[r2SCAN+rVV10] bare Cu(111) surface, Hf(NO3)4 adsorbed on a full inhibitor layer of acetic acid (bound by AcOH → C2H3O2* + ½ H2; 6.7 per nm²), less one molecule per cell,, 1.48 nm² supercell (remark: not checked against measurements): E_ads of the molecule (negative = bound) = -0.87 eV
[optB88-vdW//r2SCAN+rVV10] O-terminated TiN(111) with 1 ML O on the sites of the next N layer and H on 1/3 of the O atoms, TiCl4 adsorbed, 0.93 nm² supercell (remark: not checked against measurements): E_ads of the molecule (negative = bound) = -0.91 eV
[r2SCAN+rVV10] bare Mo(110) surface, bis(tert-butylimido)bis(dimethylamido)molybdenum adsorbed on a full inhibitor layer of bis(dimethylamino)dimethylsilane (bound by SiMe2(NMe2)2 → SiC6H17N2* + ½ H2; 2.0 per nm²), less one molecule per cell,, 1.54 nm² supercell (remark: not checked against measurements; the inhibitors move aside, over an unknown barrier): E_ads of the molecule (negative = bound) = -1.52 eV
[HSE06-D3(BJ)//r2SCAN+rVV10] GaN(0001), with OH on three in four of the top Ga atoms and H2O on the rest, (dimethylamino)trimethylsilane adsorbed, 1.05 nm² cell (remark: not checked against measurements; the polar slab has an unscreened field; the slab has a lower form): E_ads of the molecule (negative = bound) = -0.67 eV
[r2SCAN+rVV10] amorphous TiO2 with 4.1 OH/nm², tricarbonyl(2,3-dimethylbutadiene)ruthenium adsorbed, 1.46 nm² supercell (remark: not checked against measurements; one patch of a glass that a learned potential made): E_ads of the molecule (negative = bound) = -1.01 eV
[HSE06-D3(BJ)//r2SCAN+rVV10] methylated amorphous SiO2 (a model of SiOCH), with 2.8 Si-CH3 and 1.4 OH per nm², (2,4-dimethylpentadienyl)(ethylcyclopentadienyl)ruthenium adsorbed, 1.45 nm² cell (remark: not checked against measurements; one patch of a glass that a learned potential made; the slab may have a lower form): E_ads of the molecule (negative = bound) = -1.04 eV
[ωB97M-V//r2SCAN+rVV10] amorphous HfO2 with 6.7 OH/nm², (cyclopentadienyl)tris(dimethylamido)hafnium adsorbed on a full inhibitor layer of methanesulfonic acid (bound by MeSO3H + OH* → CH3SO3* + H2O; 4.2 per nm²), 1.19 nm² supercell (remark: not checked against measurements; one patch of a glass that a learned potential made): E_ads of the molecule (negative = bound) = -0.89 eV
[rev-vdW-DF2//r2SCAN+rVV10] bare Ru(0001) surface, dicarbonyl(cyclopentadienyl)(ethyl)ruthenium adsorbed on a full inhibitor layer of (dimethylamino)trimethylsilane (bound by SiMe3(NMe2) → SiC5H14N* + ½ H2; 1.9 per nm²), less one molecule per cell,, 1.57 nm² supercell (remark: not checked against measurements): E_ads of the molecule (negative = bound) = -2.81 eV
[rev-vdW-DF2//r2SCAN+rVV10] bare W(110), tetrakis(dimethylamido)hafnium adsorbed on a full inhibitor layer of diethyl sulfide (bound by Et2S → C2H5S* + C2H5*; 2.7 per nm²), 1.48 nm² cell (remark: not checked against measurements): E_ads of the molecule (negative = bound) = -0.63 eV
[optB88-vdW//r2SCAN+rVV10] Si0.5Ge0.5(100)-(2×1):Cl (1 Cl per dimer atom), BCl3 adsorbed, 1.22 nm² supercell (remark: not checked against measurements; one random arrangement of the alloy): E_ads of the molecule (negative = bound) = -0.34 eV
[optB88-vdW//r2SCAN+rVV10] β-Si3N4(0001) with 6.0 OH/nm² and 6.0 NH/nm², bis(acetylacetonato)dicarbonylruthenium adsorbed, 1.50 nm² supercell (remark: not checked against measurements; the slab has a lower form): E_ads of the molecule (negative = bound) = -1.08 eV
[rev-vdW-DF2//r2SCAN+rVV10] hydroxylated m-ZrO2(-111) slab carrying 4.5 bridging OH per nm², HfCl4 adsorbed on a full inhibitor layer of (dimethylamino)trimethylsilane (bound by SiMe3(NMe2) + H* → SiC3H9* + C2H7N; 3.0 per nm²), 1.33 nm² supercell (remark: not checked against measurements): E_ads of the molecule (negative = bound) = -0.30 eV
[optB88-vdW//r2SCAN+rVV10] amorphous Al2O3 with 7.2 OH/nm², tricarbonyl(cycloheptatriene)molybdenum adsorbed on a full inhibitor layer of acetylacetone (enol) (bound by Hacac + OH* → C5H7O2* + H2O; 3.6 per nm²), less one molecule per cell,, 1.11 nm² supercell (remark: not checked against measurements; one patch of a glass that a learned potential made; the slab has a lower form): E_ads of the molecule (negative = bound) = -0.89 eV
[optB88-vdW//r2SCAN+rVV10] clean (001) surface of C54-type TiSi2, HfCl4 adsorbed on a full inhibitor layer of butanal (bound by butanal → C4H7O* + H*; 3.8 per nm²), 1.57 nm² supercell (remark: not checked against measurements; the inhibitors move aside, over an unknown barrier; the slab has a lower form): E_ads of the molecule (negative = bound) = -1.70 eV
[optB88-vdW//r2SCAN+rVV10] bare Pt(111), 3-hexyne adsorbed, 1.07 nm² cell (remark: not checked against measurements; its electronic state is in doubt): E_ads of the molecule (negative = bound) = -2.79 eV
[ωB97M-V//r2SCAN+rVV10] amorphous Ta2O5 with 4.7 OH/nm², butanethiol adsorbed, 1.27 nm² supercell (remark: not checked against measurements; one patch of a glass that a learned potential made; the slab has a lower form): E_ads of the molecule (negative = bound) = -1.31 eV
[r2SCAN+rVV10] amorphous WO3 with 4.1 OH per nm² (a model of tungsten's native oxide), tricarbonyl(trimethylenemethane)ruthenium adsorbed on a full inhibitor layer of acetic acid (bound by AcOH + OH* → C2H3O2* + H2O; 3.4 per nm²), 1.46 nm² cell (remark: not checked against measurements; one patch of a glass that a learned potential made): E_ads of the molecule (negative = bound) = -0.78 eV
[r2SCAN+rVV10] amorphous InGaZnO4 with 6.9 OH/nm², bis(ethylcyclopentadienyl)ruthenium adsorbed on a full inhibitor layer of butanethiol (bound by BuSH + OH* → C4H9S* + H2O; 5.2 per nm²), 1.16 nm² supercell (remark: not checked against measurements; one patch of a glass that a learned potential made; the slab has a lower form): E_ads of the molecule (negative = bound) = -0.70 eV
[r2SCAN+rVV10] bare Co(0001) surface, tetrakis(dimethylamido)zirconium adsorbed, 0.84 nm² supercell (remark: crowded by its periodic images): E_ads of the molecule (negative = bound) = -2.76 eV